Simulation summary

Compound & System & Theory & Remark & ⁷¹Ga quadrupole coupling C_Q (eQV_zz/h) [MHz] \\
\hline
a-Ga-Zn-O (cation ratio Ga:Zn = 2:1) & Ga atom (bonded to 4 O; 2.91 Å from the defect) at interstitial H (charge -1; as a hydroxyl; nearest metals Ga at 2.3 Å, Zn at 2.5 Å, Ga at 2.7 Å, Zn at 2.8 Å and Ga at 2.9 Å) & HSE06 on r2SCAN geometries & such values missed their lab check; a learned potential made the glass; metals trap two of the electrons & -10.9 \\